{"formula": "AlN", "case": "mercury on the aluminum site, charge q = +1, electron spin 1, symmetry ≈ Cs", "xc": "r2SCAN on HSE06 geometries", "combined contribution of all aluminum atoms to the net spin magnetisation [electrons]": 0.02, "combined contribution of all mercury atoms to the net spin magnetisation [electrons]": 0.18, "combined contribution of all nitrogen atoms to the net spin magnetisation [electrons]": 1.80}